Crystal	Symmetry	observed	Method	Remark	Heat of formation [eV per atom]
HgFe2As4O14	P-1	-	PBE+U	-	-1.58
NbVO$_5$	Pmn2$_1$, orthorhombic	-	DFT-r2SCAN	-	-2.69
SnSi7C4	P3m1	-	AM05	doubtful: it includes the strain energy of another functional's geometry	0.14
LiBaGaF$_6$	P$\bar{3}$1m, trigonal	-	PET-MAD-S 1.6 (machine-learned potential)	-	-3.15
zinc-blende ZnS	F-43m	formation enthalpy = -206 kJ/mol (zincblende, 298.15 K)	PET-MAD-S 1.6+D3(BJ) (machine-learned potential)	-	-1.06
HfZrSiGe	Pm, monoclinic	-	PET-MAD-S 1.6 (machine-learned potential)	-	-0.85
Pb$_3$CdSn$_2$S$_6$	Cmmm, orthorhombic	-	DFT-PBEsol	-	-0.50
SrCaZrFeO6	F-43m	-	DFT-PBEsol	doubtful: it includes the strain energy of another functional's geometry	-2.66
RhNiAl2	P4/mmm	-	LAK	doubtful: it includes the strain energy of another functional's geometry	-0.84
TiNbAl2	Fm-3m	-	optB88-vdW	-	-0.15
GaAlO$_3$	Cm, monoclinic	-	DFT-r2SCAN	-	-2.72
SiGe	C2/c, monoclinic	-	DFT-PBE	-	0.01